Simulation summary

dissociation of adsorbed MoCl<sub>4</sub> into adsorbed MoCl<sub>3</sub> and Cl on Cl-precovered Mo(110) (5.3 Cl atoms per nm²), 1.12 nm² cell; harmonic transition-state theory on r2SCAN+rVV10//rev-vdW-DF2 (remark: the same calculation in rev-vdW-DF2 missed its lab check on clean surfaces' barriers; the layer rearranges into a higher form than its reference, and a lower one may exist; may be too fast, as any rise to the separated fragments isn't counted; further bonds break past the saddle); base-10 logarithm of the reaction probability per incident gas molecule at 300 °C, if not blocked by the layer 0.0
reaction Ru(C2H5)Cp(CO)2* → RuCp(CO)2* + C2H5* on Ru(0001) precovered with 3.1 C2H5 per nm², 1.59 nm² cell; harmonic transition-state theory on RPBE//rev-vdW-DF2 (remark: the barrier may be too high, as the path starts above the reactants' lowest state; may be too fast, as any rise to the separated fragments isn't counted); base-10 logarithm of the reaction probability per incident gas molecule at 300 °C, if not blocked by the layer -15.5
the reaction Rh(CH2CHCH2)3* → Rh(CH2CHCH2)2* + CH2CHCH2* on Rh(111) precovered with 5.1 O per nm², 1.57 nm² cell; harmonic transition-state theory on rev-vdW-DF2 (remark: this method missed its lab check on clean surfaces' barriers; any barrier to entering the layer is left out; only an estimate, as no saddle converged; may be too fast, as any rise to the separated fragments isn't counted); base-10 logarithm of the reaction probability per incident gas molecule at 300 °C, if not blocked by the layer 0.0